DFT results

r2SCAN with a full core hole run on amorphous InGaZnO4, O atom (neighbours Ga at 1.87 Å (which has 4 O), In at 2.16 Å (5 O), Zn at 2.26 Å (5 O), In at 2.34 Å (5 O); 2.39 Å from the defect) at an O vacancy (charge +2; the missing O was bonded to 3 In and 1 Zn; nearest metals Zn at 1.7 Å, In at 2.2 Å, In at 2.3 Å, Ga at 3.1 Å and Ga at 3.3 Å) (remark: such values missed their lab check; a learned potential made the glass; includes a lasting rearrangement of the glass) finished: O K-edge XANES onset shift (same atom, with defect minus without) = -0.49 eV, E_centroid(with defect) − E_centroid(without defect) for the same atom's O K-edge absorption = -0.58 eV
r2SCAN with half a core hole run on amorphous In-Ga-Zn-O (In:Ga:Zn = 3:1:2), O atom (neighbours Ga at 1.81 Å (which has 4 O), Zn at 1.90 Å (5 O), In at 2.23 Å (6 O); 3.4 Å from the defect) at an O vacancy (charge 0; the missing O was bonded to 2 In and 1 Ga; nearest metals In at 1.7 Å, In at 2.3 Å, Ga at 2.4 Å, Ga at 3.1 Å and Zn at 3.5 Å) (remark: such values missed their lab check; a learned potential made the glass; it may ionize in a larger cell) finished: O K-edge XANES onset shift (same atom, with defect minus without) = -0.36 eV, E_centroid(with defect) − E_centroid(without defect) for the same atom's O K-edge absorption = 0.16 eV
LAK with a full core hole on r2SCAN geometries run on amorphous In-Ga-Zn-O (In:Ga:Zn = 1:1:4), O atom (of a hydroxyl; neighbours Zn at 1.98 Å (which has 4 O), In at 2.06 Å (5 O); H at 0.985 Å; 0.99 Å from the defect) at interstitial H (charge +1; as a hydroxyl; nearest metals Zn at 2.3 Å, Ga at 2.5 Å, Zn at 2.5 Å, In at 2.6 Å and Zn at 2.9 Å) (remark: such values missed their lab check; a learned potential made the glass; includes a lasting rearrangement of the glass) finished: O K-edge XANES onset shift (same atom, with defect minus without) = 1.64 eV, E_centroid(with defect) − E_centroid(without defect) for the same atom's O K-edge absorption = 1.21 eV